{"compound": "ScYO4", "space_group": "Cm", "method": "BLYP", "volume [Å³/atom]": 12.3}
{"compound": "Cd₃Mg₂S₃Se₂", "space_group": "R3m", "system": "(0001) in-plane biaxial strain of +1.5%", "method": "HSE06 hybrid DFT", "volume [Å³/atom]": 26.2}
{"compound": "La₂Cs₂SSe₃", "space_group": "P3m1", "method": "vdW-DF-cx", "volume [Å³/atom]": 34.1}
{"compound": "Hf₂GeSb₃", "space_group": "P-4m2", "method": "PET-OMat-S (machine-learned potential)", "volume [Å³/atom]": 22.6}
{"compound": "ScLuS₂BrCl", "space_group": "Pmm2", "method": "DFT-LDA", "volume [Å³/atom]": 23.9}
{"compound": "AlGaCu₂Te₂Se₂", "space_group": "C2", "method": "MACE-MPA-0 (machine-learned potential)", "volume [Å³/atom]": 25.3}
{"compound": "Hf₂SiO", "space_group": "P6₃/mmc", "method": "r2SCAN+SOC", "volume [Å³/atom]": 14.5}
{"compound": "Al₂AuLiS₄", "space_group": "I-4", "method": "vdW-DF-cx", "volume [Å³/atom]": 20.4}